Computed values

| Formula | Space group | Theory | Result |
|---|---|---|---|
| Li₂Rb₂SiO₄ | C2/m, No. 12 | SCAN | calculated smallest direct gap 4.615 eV |
| stannite InMn₂CuSe₄ | - | B3LYP | min. optical phonon freq. at Γ (imag. as negative) 63.93 cm-1 |
| GaInZnTe₂Se₂ | C2, No. 5 | N12 | ΔHf -0.43 eV/atom |
| AuPdCuSn | I-4m2 | DFT-PBEsol | compression modulus 149 GPa |